HfO2:In,Ta (12.5 and 12.5 cat%, respectively) in the monoclinic P21/c phase, fully relaxed, single Hf24In4Ta4O64 SQS / r2SCAN+rVV10 / effective coordination of In atoms: 6.4 / mean interatomic distance from In to its bonded neighbors: 2.181 Å / effective coordination of Hf atoms: 6.7 / mean interatomic distance from Hf to its bonded neighbors: 2.125 Å / effective coordination of Ta atoms: 6.5 / mean interatomic distance from Ta to its bonded neighbors: 2.040 Å
polar Pca2₁ HfO2 containing In on 6.25% of cation sites together with compensating O-site vacancies on 1.56% of O sites, (001) film, -2% biaxial strain, one Hf30In2O63 SQS / r2SCAN+rVV10 / effective coordination of In atoms: 6.1 / mean interatomic distance from In to its bonded neighbors: 2.155 Å / effective coordination of Hf atoms: 6.7 / mean interatomic distance from Hf to its bonded neighbors: 2.113 Å / effective coordination of O atoms: 3.4 / mean interatomic distance from O to its bonded neighbors: 2.114 Å
In/Ta co-doped tetragonal ZrO2 (P42/nmc) with 3.12% In and 3.12% Ta on the cation sites, fully relaxed, single Zr30InTaO64 SQS / r2SCAN+rVV10 / effective coordination of In atoms: 6.0 / mean interatomic distance from In to its bonded neighbors: 2.180 Å / effective coordination of Zr atoms: 6.6 / mean interatomic distance from Zr to its bonded neighbors: 2.153 Å / effective coordination of Ta atoms: 4.6 / mean interatomic distance from Ta to its bonded neighbors: 1.948 Å
polar Pca2₁ ZrO2 containing In on 6.25% of cation sites together with compensating O-site vacancies on 1.56% of O sites, fully relaxed, single Zr30In2O63 SQS / r2SCAN+rVV10 / effective coordination of In atoms: 6.2 / mean interatomic distance from In to its bonded neighbors: 2.186 Å / effective coordination of Zr atoms: 6.7 / mean interatomic distance from Zr to its bonded neighbors: 2.144 Å / effective coordination of O atoms: 3.4 / mean interatomic distance from O to its bonded neighbors: 2.145 Å